Simulation summary

Compound & Space group & Case & Method & Remark & Result \\
\hline
Cr7Pb & I4/mmm & - & SOGGA & doubtful: it includes the strain energy of another functional's geometry & formation energy 0.34 eV per atom \\
monoclinic CuGe2As3 & Cc & pressurized to 1 GPa & PET-OMAD-S (machine-learned potential) & - & volume 21.5 Å³ per atom \\
orthorhombic ordered SnS0.2Te0.8 & Imm2 & pressurized to 4 GPa & hybrid DFT (HSE06) & - & theoretical band gap 0.00 eV \\
trigonal K2SrPbSn2O7 & P3 & - & DFT-LDA & - & theoretical band gap 2.79 eV \\
trigonal AlB5N6 & P3m1 & pressurized to 6 GPa & GW (G0W0 from PBE) & - & theoretical band gap 4.65 eV \\
PoSe3 & Im-3m & +2.25% biaxial strain in the (001) plane, other dimensions held & DFT (PBEsol) & doubtful & energy relative to the unstrained cell 12.12 meV/atom \\
2H-LiTaSe2 & - & - & optB88-vdW & - & elastic Debye temperature 316.5 K \\
hexagonal Sc2PtPdGa2 & P-6m2 & - & DFT (r2SCAN) & - & density 8.601 g/cm³; mean distance to the nearest neighbour 2.674 Å; lattice constant a 4.386 Å; lattice constant c 6.151 Å; mean distance from the Sc site to its 14 nearest neighbours 2.979 Å \\
CdGeO3 & R-3c & - & SevenNet-l3i5 (machine-learned potential) & without LO-TO splitting & highest zone-center phonon 699 cm⁻¹ \\
orthorhombic PdSiTe & Pca2_1 & (100) plane strained biaxially by +2% & hybrid DFT (HSE06) & - & theoretical band gap 0.00 eV \\
C4H5N3O2 & P1 & at 4 GPa & r2SCAN+D3(BJ) & doubtful & electron effective mass 2.41 electron masses \\
monoclinic K4AuCuAsP & Cm & - & hybrid DFT (HSE06) & - & volume 28.3 Å³ per atom \\